Simulation summary

Task: estimate the r²SCAN+rVV10 result for TiOF2 [C2221].
Answer: maximum phonon frequency 1031 cm-1, highest longitudinal-optic mode frequency at the Brillouin zone centre 1031 cm-1, phonon band center 352 cm-1, Debye temperature ΘD based on the mean phonon frequency ⟨ω⟩ 675 K, largest phonon band gap 0 cm-1 and zero-point energy correction 65.4 meV/atom

Task: estimate the r²SCAN result for tetragonal CuRbC2 [P42/mmc].
Answer: maximum phonon frequency 1992 cm-1, phonon band center 369 cm-1, Debye temperature ΘD based on the mean phonon frequency ⟨ω⟩ 708 K, largest phonon band gap 1297 cm-1, zero-point energy correction 68.7 meV/atom and isochoric specific heat capacity (298 K) 0.461 J/g·K

Q: What does r²SCAN+rVV10 give for monoclinic BiSb7Te12 [C2/m]?
A: The maximum phonon frequency is 171 cm-1, the phonon band center is 87 cm-1, the Debye temperature ΘD based on the mean phonon frequency ⟨ω⟩ is 167 K, the largest phonon band gap is 0 cm-1, the zero-point energy correction is 16.2 meV/atom and the isochoric specific heat capacity (298 K) is 0.189 J/g·K.

Task: estimate the r²SCAN result for hexagonal Ti5Ge3O [P63/mcm].
Answer: maximum phonon frequency 514 cm-1, phonon band center 239 cm-1, Debye temperature ΘD based on the mean phonon frequency ⟨ω⟩ 459 K, largest phonon band gap 0 cm-1, zero-point energy correction 44.5 meV/atom and isochoric specific heat capacity (298 K) 0.421 J/g·K

Task: estimate the r²SCAN result for filled skutterudite Ru4ThP12 (remark: may be too low, without LO-TO splitting).
Answer: maximum phonon frequency 480 cm-1

Q: What does r²SCAN+rVV10 give for tetragonal BeAg2SiTe4 [I-4]?
A: The maximum phonon frequency is 455 cm-1, the highest longitudinal-optic mode frequency at the Brillouin zone centre is 448 cm-1, the phonon band center is 168 cm-1, the Debye temperature ΘD based on the mean phonon frequency ⟨ω⟩ is 322 K, the largest phonon band gap is 177 cm-1 and the zero-point energy correction is 31.2 meV/atom.

Task: estimate the r²SCAN+rVV10 result for monoclinic PdS2O8 [C2/m].
Answer: maximum phonon frequency 1351 cm-1, highest longitudinal-optic mode frequency at the Brillouin zone centre 1348 cm-1, phonon band center 514 cm-1, Debye temperature ΘD based on the mean phonon frequency ⟨ω⟩ 987 K, largest phonon band gap 229 cm-1 and zero-point energy correction 95.7 meV/atom

Q: What does r²SCAN+U give for Ba2CoSi2O7 [P-421m]?
A: The maximum phonon frequency is 1047 cm-1, the highest longitudinal-optic mode frequency at the Brillouin zone centre is 1041 cm-1, the phonon band center is 401 cm-1, the Debye temperature ΘD based on the mean phonon frequency ⟨ω⟩ is 770 K, the largest phonon band gap is 164 cm-1 and the zero-point energy correction is 74.7 meV/atom.

Task: estimate the r²SCAN result for rhombohedral BiLaO3 [R-3].
Answer: maximum phonon frequency 604 cm-1, highest longitudinal-optic mode frequency at the Brillouin zone centre 604 cm-1, phonon band center 244 cm-1, Debye temperature ΘD based on the mean phonon frequency ⟨ω⟩ 467 K, largest phonon band gap 0 cm-1 and zero-point energy correction 45.3 meV/atom

Task: estimate the r²SCAN+rVV10 result for YPO4·2H2O [C2/c].
Answer: maximum phonon frequency 3501 cm-1, highest longitudinal-optic mode frequency at the Brillouin zone centre 3501 cm-1, phonon band center 861 cm-1, Debye temperature ΘD based on the mean phonon frequency ⟨ω⟩ 1651 K, largest phonon band gap 1539 cm-1 and zero-point energy correction 160.1 meV/atom

Task: estimate the r²SCAN result for Pr4Si3S12 [R3c].
Answer: maximum phonon frequency 568 cm-1, highest longitudinal-optic mode frequency at the Brillouin zone centre 568 cm-1, phonon band center 238 cm-1, Debye temperature ΘD based on the mean phonon frequency ⟨ω⟩ 456 K, largest phonon band gap 95 cm-1 and zero-point energy correction 44.2 meV/atom

Q: What does r²SCAN+rVV10 give for cubic In8As7P [F-43m] (remark: may be too low, without LO-TO splitting)?
A: The maximum phonon frequency is 311 cm-1.

Task: estimate the r²SCAN result for GaAl3O6 [P-1].
Answer: maximum phonon frequency 910 cm-1, highest longitudinal-optic mode frequency at the Brillouin zone centre 910 cm-1, phonon band center 473 cm-1, Debye temperature ΘD based on the mean phonon frequency ⟨ω⟩ 907 K, largest phonon band gap 0 cm-1 and zero-point energy correction 87.9 meV/atom

In the lab, W (Im-3m) shows a Debye temperature of 310 K (bcc, mean value).
Task: estimate the r²SCAN result for W [Im-3m].
Answer: maximum phonon frequency 224 cm-1, phonon band center 163 cm-1, Debye temperature ΘD based on the mean phonon frequency ⟨ω⟩ 313 K, largest phonon band gap 0 cm-1, zero-point energy correction 30.3 meV/atom and isochoric specific heat capacity (298 K) 0.129 J/g·K

Task: estimate the r²SCAN+U result for ZnInVF6 [C2].
Answer: maximum phonon frequency 569 cm-1, highest longitudinal-optic mode frequency at the Brillouin zone centre 566 cm-1, phonon band center 238 cm-1, Debye temperature ΘD based on the mean phonon frequency ⟨ω⟩ 457 K, largest phonon band gap 36 cm-1 and zero-point energy correction 44.3 meV/atom

Task: estimate the r²SCAN result for monoclinic Mg3Ba2H10 [C2/m].
Answer: maximum phonon frequency 1425 cm-1, phonon band center 662 cm-1, Debye temperature ΘD based on the mean phonon frequency ⟨ω⟩ 1270 K, largest phonon band gap 16 cm-1, zero-point energy correction 123.1 meV/atom and isochoric specific heat capacity (298 K) 0.528 J/g·K